{"formula": "HfCo4Rh", "sg": "F-43m, #216", "xc": "DFT (r2SCAN)", "D(EF) [per eV per atom]": 0.72}
{"formula": "Ti2MnAg", "sg": "P4/mmm, #123", "xc": "DFT (r2SCAN)", "D(EF) [per eV per atom]": 0.65}
{"formula": "SrPdAgGa2", "sg": "I-4m2, #119", "xc": "DFT (r2SCAN)", "D(EF) [per eV per atom]": 0.42}
{"formula": "RbTi2Cl8", "sg": "P-1, #2", "xc": "r2SCAN+U+rVV10", "D(EF) [per eV per atom]": 0.93}